Calculated properties

## TS1 of aqueous Si-N bond scission by acid hydrolysis with H3O⁺ in the SiN cluster model SiF3-NHSiH3, 1 further explicit water, etchant at 1 mol/L, associative path; at this point: Si-O forms
ωB97M-V/SMD//B3LYP-D4 results
Wiberg bond index (WBI) for the Si-N bond to the departing group: 0.65
net atomic charge of the silicon centre from intrinsic atomic orbitals: 2.12 e
intrinsic atomic orbital (IAO) charge of the departing nitrogen: -1.01 e
WBI of the forming Si–O bond: 0.07

## transition state of the gas-phase ligand exchange Rh(acac)(cod) + AlI3 → Rh(cod)I + Al(acac)I2, singlet path, step 2 of 2; acac: acetylacetonate, cod: 1,5-cyclooctadiene
ωB97X-D3(BJ) results
abs(ν_imag): 53 cm⁻¹
additional inter-reactant Rh–I bond distance: 3.09 Å
Mayer bond order for the additional inter-reactant Rh-I bond: 0.25
Hirshfeld group charge Q of the atoms originating from the first reactant: 0.17 e

## O abstraction from HCOOH* forming CHOH* and O* on Ir(111) functionalized with 3.1 acac per nm², 1.61 nm² cell, acac: acetylacetonate
harmonic transition-state theory on rev-vdW-DF2 results
remark: this method missed its lab check on clean surfaces' barriers; the layer rearranges into a lower form than its reference; the layer has a lower arrangement that the search missed; counts from the reactant's rearranged layer; the top may be too high, as its layer is in a higher form than the reactant's; the search may have missed a lower arrangement of the layer
base-10 logarithm of the forward reaction rate constant in s⁻¹ at 200 °C: -7.8
base-10 logarithm of the forward reaction rate constant in s⁻¹ at 300 °C: -4.6
base-10 logarithm of the forward reaction rate constant in s⁻¹ at 400 °C: -2.4
lg(k_rev/s⁻¹) at 300 °C, site-normalised, unit coverages: 7.7

## transition state in the aqueous cleavage of the In-O bond of In(OH)2(H2O)-OZn(OH)(H2O)2 (a cluster model of an oxide of In, Ga, Zn or Sn, such as IGZO or ITO) by acid hydrolysis with H3O⁺, 3 further explicit waters, etchant at 1 mol/L, hydrolysis; at this point: In-O breaks and H transfer
B3LYP-D4/C-PCM results
In–O_LG distance (LG: leaving group): 2.959 Å
magnitude of the unstable-mode frequency: 112 cm⁻¹

## fluorinated monoclinic HfO2(-111), with 18.3 F per nm², reaction Hf* + 4 F* + 4 C2H6(g) → Hf vacancy + Hf(C2H5)4(g) + 4 HF(g) at a top Hf atom (originally bonded to 6 F; already out on the surface, 6.3 Å from its lattice site), in a rebuilt form of the surface, 1.31 nm² cell
rev-vdW-DF2//r²SCAN+rVV10 results
remark: r2SCAN+rVV10 missed its lab check on which materials etch; the surface has many rebuilt forms, and lower ones may exist; the surface is metastable, as it has a lower form
overall reaction energy per atom removed: 11.91 eV

## pre-reactive complex of the gas-phase protonolysis reaction Ti(CH3CH(CH3)O)4 + CH3OH -> Ti(CH3CH(CH3)O)3(CH3O) + CH3CH(CH3)OH, spin multiplicity 1
ωB97X-D3(BJ) results
H–O distance (bond formed in the reaction): 1.93 Å
MBO(H–O) for the bond formed during the reaction: 0.03

## amorphous InGaZnO4 (cooled at 3 K/ps), O atom (of a hydroxyl; neighbours Ga at 1.89 Å (which has 4 O), Zn at 2.03 Å (4 O), Zn at 2.13 Å (5 O); H at 1.018 Å; 1.02 Å from the defect) at interstitial H (charge +1; as a hydroxyl; nearest metals Ga at 2.2 Å, Zn at 2.4 Å, Zn at 2.4 Å, Zn at 2.5 Å and In at 2.7 Å), 1 eV broadening, energy scale calibrated to ZnO's measured peak
r²SCAN with a full core hole results
remark: such values missed their lab check; a learned potential made the glass
O K-edge XANES onset energy at σ = 0.25 Mb: 533.99 eV
normalized first moment of the O K-edge XAS spectrum over 528–548 eV: 539.97 eV
X-ray energy at which the O K-edge absorption has its only peak: 539.3 eV

## the reaction SiF2I* → SiF2* + I* on Co/Si-terminated CoSi2(110)
r²SCAN+rVV10//rev-vdW-DF2 results
remark: not checked against measurements
reaction energy relative to isolated adsorbed species, without coadsorbate interactions: -0.07 eV

## amorphous oxide with a metal composition of In:Ga:Zn = 3:2:1, O atom (neighbours Ga at 1.90 Å (which has 5 O), Zn at 1.99 Å (5 O), In at 2.10 Å (6 O); 2.47 Å from the defect) at an O vacancy (charge 0; the missing O was bonded to 1 In and 2 Ga; nearest metals Ga at 1.5 Å, Ga at 1.7 Å, In at 2.7 Å, Ga at 3.3 Å and Zn at 3.6 Å)
r²SCAN with half a core hole results
remark: such values missed their lab check; a learned potential made the glass
change in oxygen K-edge X-ray absorption onset energy from that of the same atom without the defect: -0.26 eV
O K-edge XAS centroid shift vs. the same atom in the defect-free structure: -0.52 eV

## a bilayer of H-MoSTe (S-Mo-Te from the bottom) on H-MoSTe (Te-Mo-S from the bottom) sliding from AbA BcB to AbA CaC stacking, sites lettered from the bottom, anions in capitals
DFT-LDA results
remark: the same calculation in r2SCAN+rVV10 missed its lab check; rough, as the gap is nearly or fully closed
shear domain wall width (Frenkel-Kontorova model): 3.35 nm

## reaction SiCl4* → SiCl3* + Cl* on Si-terminated NbSi2(10-12) precovered with 3.9 CH3O per nm², simulation cell of 1.53 nm² in the surface plane
RPBE//rev-vdW-DF2 results
apparent activation barrier, referenced to the gas-phase reactant: 1.40 eV
difference in gas-referenced transition-state energy between the covered and clean surfaces (covered − clean): 0.41 eV

## B in a subsurface interstice of ferromagnetic Ni(111), B coverage of 2.1 atoms/nm², most favorable site at most 2.15 Å beneath the surface
rev-vdW-DF2 results
signed vertical distance of B above the clean slab's top atoms: -0.80 Å
r(B–nearest Ni): 1.88 Å
B Bader charge: 0.06 e
magnetic moment change of the slab: -2.3 μB

## a-Ga-Zn-O (cation ratio Ga:Zn = 1:5), Zn atom (bonded to 4 O and 1 H; to 4 O without the defect; 2.02 Å from the defect) at interstitial H (charge -1; as H on metal; nearest metals Zn at 1.7 Å, Zn at 2.0 Å, Zn at 2.4 Å, Zn at 2.5 Å and Zn at 2.9 Å)
LAK on r²SCAN geometries results
remark: such values missed their lab check; a learned potential made the glass; usually not the lowest form at this charge
⁶⁷Zn C_Q: -17.0 MHz

## transition state for diffusion of F into the Al-terminated θ-CuAl2(001) surface, end states: most stable surface site and most stable subsurface site down to 2.15 Å, moving atom: the most weakly adsorbed of 4 F per cell (5.5 nm⁻²), others remain adsorbed
rev-vdW-DF2 results
remark: the saddle leads to a state with another adatom moved
ν_⊥(F) (lower of two modes perpendicular to the path, fixed host): 225 cm⁻¹
F vib. freq. (fixed host, higher of 2 modes ⊥ to path): 232 cm⁻¹

## unpassivated Ge(111)-2×2 surface with germanium adatoms, reaction Si3H8(g) → SiH(SiH3)2* + H* (dissociative adsorption; SiH(SiH3)2 goes to the Ge rest atom and H to the Ge adatom) at an adatom and the nearest rest atom (bare Ge and bare Ge), 1.66 nm² slab cell
RPBE//r²SCAN+rVV10 results
remark: not checked against measurements
energy of adsorption before reaction, with negative values for bound states: 0.26 eV
ΔE_rxn from the separated reactants to the product: 0.80 eV

## hexagonal AlTa2C (P6_3/mmc, #194), fluorine diffusing interstitially, fastest direction, in the (001) plane, at 1 bar F2, assuming a dilute solution and no compound formation
r²SCAN + harmonic transition-state theory results
remark: not checked against measurements; one saddle of the network is mostly a move of host atoms, with an assumed prefactor; beyond the dilute limit, so only a formal value
log₁₀ of the permeability Φ (atoms m⁻¹ s⁻¹) at 100 °C: 28.8
log₁₀ of the permeability Φ (atoms m⁻¹ s⁻¹) at 400 °C: 24.0
log₁₀ of the permeability Φ (atoms m⁻¹ s⁻¹) at 800 °C: 21.9

## Br adsorbed on clean Rh(111), coverage 5.4 nm⁻², reaction Br(g) → Br(surface), lateral cell area of 0.75 nm²
r²SCAN+rVV10 results
remark: this method missed its lab check; r2SCAN+rVV10's magnetism here may be an artefact
average reaction energy from zero to this coverage: -3.54 eV

## reaction MoO2Cl2* + SiH3* → MoO2Cl* + SiH3Cl* on Mo5Si3(110)
non-spin-polarized r²SCAN+rVV10//rev-vdW-DF2 in VASP results
remark: the same calculation in rev-vdW-DF2 missed its lab check; these minima needn't be the lowest
forward activation energy from the local minimum immediately preceding the transition state: 0.412 eV
E_a,rev from the local minimum directly following the TS: 0.617 eV

## P_Si substitution at a Si dangling-bond site with two N and one O neighbours, near the Si2N2O/Si(001) interface, d_int = 3.5 Å (in a-Si2N2O, from interface #1)
DFT (r2SCAN) results
remark: one site in one model; shallow levels aren't counted
most stable charge state over the full Si bandgap: 0.00 e

## amorphous In-Ga-Zn oxide (In:Ga:Zn = 1:1:4), O atom (bonded to 1 In and 3 Zn; 3.11 Å from the defect) at interstitial H (charge -1; as H on metal; nearest metals Zn at 1.6 Å, Ga at 2.2 Å, Ga at 2.6 Å, Ga at 3.0 Å and Zn at 3.1 Å)
DFT (r2SCAN) results
remark: such values missed their lab check; a learned potential made the glass; usually not the lowest form at this charge; includes a lasting rearrangement of the glass
¹⁷O quadrupolar coupling constant C_Q: -3.64 MHz
quadrupolar asymmetry: 0.28

## Pt substituting for Pd in amorphous Pd80Si20, average over sites
RPBE on r²SCAN geometries results
remark: the same calculation in r2SCAN missed its lab check; a learned potential made the glass; sites were chosen for an easy hop of the host's atom
vacancy-assisted diffusion activation energy measured from the Pd self-diffusion value (difference of migration barriers, less the binding to the vacancy): 0.09 eV

## Si3N4 on the polar faces of Al0.25Ga0.75N, N atom (bonded to 1 H at 1.01 Å, 1 Al at 1.91 Å and 2 Ga at 1.96 to 1.97 Å; bonded to the added H; 6.1 Å into the Al0.25Ga0.75N from the interface at the N face (000-1) of Al0.25Ga0.75N) at interstitial H (charge +1; 5.1 Å into the Al0.25Ga0.75N from the interface at the N face (000-1) of Al0.25Ga0.75N) in a stack
PBEsol ΔSCF on HSE06 geometries results
remark: atoms' shifts narrowly missed their lab check; one small model of the interface
N 1s binding energy shift referenced to the average in the interior of defect-free Al0.25Ga0.75N: 1.10 eV
initial-state component of the N 1s binding-energy shift, referenced to the average peak position inside the pristine Al0.25Ga0.75N: 0.71 eV
contribution of final-state effects to the nitrogen 1s XPS peak shift from the mean position inside the Al0.25Ga0.75N without the defect: 0.39 eV

## OH/H-terminated Si0.5Ge0.5(100) (OH on Si and H on Ge of each dimer, alternating sides along the row), Cl atom (bonded to B; one of 3 alike) of intact adsorbed BCl3, θ = 0.82 nm⁻²
r²SCAN on r²SCAN+rVV10 geometries results
remark: one random arrangement of the alloy
Bader charge on Cl in the ground state: -0.73 e
final-state Bader charge of Cl, including the core-hole charge: 0.00 e
adsorbate Bader electron gain in the core-hole state (overstates charge transfer): 0.13
spread of the Cl 2p3/2 initial-state shifts across like atoms (highest minus lowest): 0.12 eV

## monoclinic-phase HfO2(010) between two Pt(111) electrodes, Hf atom (bonded to 6 O at 1.98 to 2.69 Å and 1 F at 2.13 Å; bonded to the added F; 3.0 Å into the monoclinic HfO2(010) from the electrode's outer plane) at interstitial F (1.9 Å into the monoclinic HfO2(010) from the electrode's outer plane) in a stack
r²SCAN ΔSCF results
remark: atoms' shifts narrowly missed their lab check; one small model of the interface; the frozen core made Hf's shifts 21% too large in test molecules
defect-induced shift in the Hf 4f binding energy of the same atom: 0.12 eV